crystal	symmetry	functional	remark	result
Ni2NbPO7	Cm	HSE06 hybrid DFT	not the ground state	calculated band-gap energy 4.49 eV
CaCdZnTe2Se	C2, No. 5	DFT (PBEsol)	doubtful	average high-frequency dielectric constant 6.892; direction-averaged n(0) 2.625
LiCuSc2Se4	I-42m	DFT (PBEsol)	without LO-TO splitting	top zone-centre optical mode 324 1/cm
MgLaNS	R3m, No. 160	MGGAC	doubtful	directionally averaged hole effective mass (harmonic mean) 1.287 m0